DFT results

transition-state theory on optB88-vdW//r²SCAN+rVV10 run on bare (110) face of molybdenum, reaction C6H13S* → C6H13* + S* at a full inhibitor layer of hexanethiol (bound by HexSH → C6H13S* + ½ H2; 5.9 per nm²), slab cell with a surface area of 1.54 nm² (remark: r2SCAN+rVV10 missed its lab check on layers' densities and losses; the loss may only thin the layer; the product can fall back, so it assumes a further step that takes 1 s; the products may lie far above their lowest places; with estimated vibrations) finished: common logarithm of the net per-site reaction rate in s⁻¹ at 150 °C, competition from other reactions ignored = -2.1, common logarithm of the net per-site reaction rate in s⁻¹ at 250 °C, competition from other reactions ignored = -1.7, common logarithm of the net per-site reaction rate in s⁻¹ at 350 °C, competition from other reactions ignored = -1.5, common logarithm of the net per-site reaction rate in s⁻¹ at 450 °C, competition from other reactions ignored = -1.3
ωB97M-V//r²SCAN+rVV10 run on amorphous Al2O3 with 7.2 OH per nm², H2 adsorbed on a full inhibitor layer of 2,2,6,6-tetramethyl-3,5-heptanedione (enol) (bound by Hthd + OH* → C11H19O2* + H2O; 1.8 per nm²), 1.11 nm² cell (remark: r2SCAN+rVV10 missed its lab check on layers' densities and losses; one patch of a glass that a learned potential made; the slab has a lower form) finished: energy change on adsorption of the intact molecule (negative if bound) = -0.16 eV
transition-state theory on HSE06-D3(BJ)//r²SCAN+rVV10 run on a-HfO₂ with an OH site density of 6.7 sites/nm², trimethylindium adsorbed on a full inhibitor layer of butanethiol (bound by BuSH + OH* → C4H9S* + H2O; 3.3 per nm²), less one molecule per cell,, slab cell with a surface area of 1.19 nm² (remark: not checked against measurements; one patch of a glass that a learned potential made; with estimated vibrations) finished: activation energy of non-dissociative desorption at 250 °C (Arrhenius) = 1.10 eV, log10 of the molecular desorption rate constant in s⁻¹ at 150 °C = 5.7, log10 of the molecular desorption rate constant in s⁻¹ at 250 °C = 8.2, log10 of the molecular desorption rate constant in s⁻¹ at 350 °C = 9.9
r²SCAN+rVV10 run on amorphous SiO2 with 4.1 OH per nm², reaction O-H* + AlHMe2 → O-AlHMe* + CH4 (AlHMe2 = hydridodimethylaluminium) at a full inhibitor layer of (dimethylamino)trimethylsilane (bound by SiMe3(NMe2) + H* → SiC3H9* + C2H7N; 2.8 per nm²), 1.45 nm² cell (remark: one patch of a glass that a learned potential made; the slab has a lower form) finished: reacting H-C distance at the transition state = 1.46 Å, reacting Al-O distance at the transition state = 2.83 Å, reacting O-H distance at the transition state = 1.19 Å, reacting Al-C distance at the transition state = 2.04 Å
r²SCAN+rVV10 run on amorphous Si₃N₄ bearing 4.3 fluorine atoms and 4.3 NH groups per square nanometer, reaction N-H* + Hf(NEtMe)4 → N-Hf(NEtMe)3* + HNEtMe (Hf(NEtMe)4 = tetrakis(ethylmethylamido)hafnium), slab cell with a surface area of 1.16 nm² (remark: its edge-sharing tetrahedra may be unusually reactive; one patch of a glass that a learned potential made; the slab has a lower form) finished: d_Hf-N (new bond, product state) = 2.07 Å
transition-state theory on r²SCAN+rVV10 run on bare (100) face of copper, reaction MoCl5 → MoCl4* + Cl* at a full inhibitor layer of aniline (bound by aniline → C6H6N* + ½ H2; 3.9 per nm²), A = 1.01 nm², P = 10 Pa (remark: not checked against measurements; from a constrained structure, not a true saddle; the adsorbed precursor is ionized, so this holds only at about one per cell; the inhibitors move aside, over an unknown barrier; the top may be a constrained point on the way into the layer; with estimated vibrations) finished: Arrhenius activation energy of the reaction from the adsorbed state at 400 °C = 1.10 eV, lg(A/s⁻¹) for the forward reaction of the adsorbed reactant, T = 400 °C = 12.9, log10 of the surface reaction rate constant relative to the adsorbed state, k in s⁻¹, T = 400 °C = 4.7, log10 of the gross forward rate per site in s⁻¹ at 400 °C, not corrected for the reverse reaction = 0.4
r²SCAN+rVV10 run on TiN(111), with a full layer of O in the places of the next N, and H on one O in three, reaction O-H* + WCl5 → O-WCl4* + HCl, 0.93 nm² cell (remark: not checked against measurements; other bonds change too) finished: reaction energy to the adsorbed products, relative to the separated reactants = -0.86 eV, reaction energy including product desorption, relative to the separated reactants = -0.59 eV, byproduct desorption energy, E_des = 0.28 eV
r²SCAN+rVV10 run on bare (110) face of tungsten, tetrakis(dimethylamido)hafnium adsorbed on a full inhibitor layer of phenol (bound by phenol → C6H5O* + ½ H2; 2.7 per nm²), less one molecule per cell,, slab cell with a surface area of 1.48 nm² (remark: not checked against measurements; its electronic state is in doubt) finished: energy change on adsorption of the intact molecule (negative if bound) = -1.10 eV
r²SCAN+rVV10 run on bare (0001) face of ruthenium, (tert-butylimido)tris(dimethylamido)tantalum adsorbed on a full inhibitor layer of (dimethylamino)trimethylsilane (bound by SiMe3(NMe2) → SiC5H14N* + ½ H2; 1.9 per nm²), slab cell with a surface area of 1.57 nm² (remark: not checked against measurements) finished: energy change on adsorption of the intact molecule (negative if bound) = -0.77 eV
rev-vdW-DF2//r²SCAN+rVV10 run on Si(100)-(2×1), with one H on each dimer atom, tetraisopropoxohafnium adsorbed, 2.36 nm² cell (remark: not checked against measurements) finished: energy change on adsorption of the intact molecule (negative if bound) = -0.73 eV
r²SCAN+rVV10 run on distorted bare cubic TaN(100) surface, reaction Ru(dmbd)(CO)3 → RuC9H10O3* (in which its C bonds to the surface's N; Ru(dmbd)(CO)3 = tricarbonyl(2,3-dimethylbutadiene)ruthenium), slab cell with a surface area of 1.54 nm² (remark: this method missed its lab check on barriers; a structure isn't fully relaxed; the ideal slab's distortion is peculiar to this cell) finished: ETS − E(separated reactants) = -1.93 eV
transition-state theory on rev-vdW-DF2//r²SCAN+rVV10 run on disordered RuO₂ layer on Ru(0001), with 3.8 OH per nm² (a model of ruthenium's native oxide), tricarbonyl(trimethylenemethane)ruthenium adsorbed on a full inhibitor layer of butylphosphonic acid (bound by BuPO3H2 + OH* → PC4H10O3* + H2O; 3.8 per nm²), less one molecule per cell,, A = 1.57 nm², P = 10 Pa (remark: not checked against measurements; its electronic state is in doubt; one patch of a glass that a learned potential made; the reference layer relaxed to a lower form; with estimated vibrations) finished: log10 θeq of the intact molecule at 250 °C, neglecting reactions = -9.6